MgAg2SiSe4 [I-42m]; DFT-PBEsol; ω$_{max}$(Γ) of the simulation cell: 403.1 cm⁻¹; G$_{H}$: 14.74 GPa; E$_{Hill}$: 40.70 GPa; single-crystal elastic constant C11: 69.16 GPa; single-crystal elastic constant C12: 51.24 GPa; single-crystal elastic constant C13: 49.72 GPa
CoCN2 [P63/mmc]; DFT-r2SCAN (remark: doubtful: the cells may be in different spin or electronic states, so their differences needn't come from the stated change); ω$_{max}$(Γ) of the simulation cell: 1994 cm⁻¹
CdIrSrZn [Cm, monoclinic]; MACE-MPA-0 (machine-learned potential); ω$_{max}$(Γ) of the simulation cell: 186.9 cm⁻¹; ΔH$_{mix}$ relative to SrIrZn$_{2}$ (R3m) and SrIrCd$_{2}$ (R3m): 47.51 meV per atom
AuBa [P6$_{3}$/mmc, hexagonal]; PET-OMAD-S (machine-learned potential); ω$_{max}$(Γ) of the simulation cell: 113.7 cm⁻¹
AgBiO$_{2}$ [C2/m, monoclinic]; DFT-PBEsol; ω$_{max}$(Γ) of the simulation cell: 578.6 cm⁻¹
CdMgSTe$_{4}$Zn$_{3}$ [Cm, monoclinic]; DFT-HSE06; ω$_{max}$(Γ) of the simulation cell: 297.5 cm⁻¹; ΔH$_{mix}$ relative to CdZn$_{4}$STe$_{4}$ (Imm2) and CdMg$_{4}$STe$_{4}$ (Imm2): 12.82 meV per atom
AlCu$_{2}$GaS$_{2}$Se$_{2}$ [C2, monoclinic]; DFT-HSE06; ω$_{max}$(Γ) of the simulation cell: 421.4 cm⁻¹; ΔH$_{mix}$ relative to CuAlSSe (I212121) and CuGaSSe (I212121): 0.906 meV per atom
CaMgO$_{4}$Sr$_{2}$ [I$\bar{4}$m2, tetragonal]; DFT-PBEsol; ω$_{max}$(Γ) of the simulation cell: 417.8 cm⁻¹
AsSbSn$_{2}$Sr [C2/m, monoclinic]; DFT-r2SCAN; ω$_{max}$(Γ) of the simulation cell: 174.8 cm⁻¹; ΔH$_{mix}$ relative to SrSn$_{2}$Sb$_{2}$ (R$\bar{3}$m) and SrSn$_{2}$As$_{2}$ (R$\bar{3}$m): 18.24 meV per atom
As$_{2}$CaCs$_{2}$Sr [P$\bar{4}$m2, tetragonal]; DFT-PBEsol; ω$_{max}$(Γ) of the simulation cell: 200.2 cm⁻¹
Ag$_{6}$AlGa$_{3}$Sr$_{2}$ [P$\bar{6}$m2, hexagonal]; DFT-r2SCAN; ω$_{max}$(Γ) of the simulation cell: 266.3 cm⁻¹; ΔH$_{mix}$ relative to SrAg$_{3}$Ga$_{2}$ (P6/mmm) and SrAg$_{3}$Al$_{2}$ (P6/mmm): 1.831 meV per atom
Cs2KH6N3 [Cm]; DFT-PBEsol; ω$_{max}$(Γ) of the simulation cell: 3371 cm⁻¹
InP [P42/mnm]; r2SCAN+D3(BJ)-ATM; ω$_{max}$(Γ) of the simulation cell: 352.9 cm⁻¹
GaS$_{2}$ [P1, triclinic]; PET-OMAD-S (machine-learned potential); ω$_{max}$(Γ) of the simulation cell: 462.4 cm⁻¹
AsCsZn [Cmcm, orthorhombic]; MACE-MPA-0 (machine-learned potential); ω$_{max}$(Γ) of the simulation cell: 194.6 cm⁻¹
HgPb$_{2}$S$_{2}$Se [P1, triclinic]; DFT-HSE06; ω$_{max}$(Γ) of the simulation cell: 268.7 cm⁻¹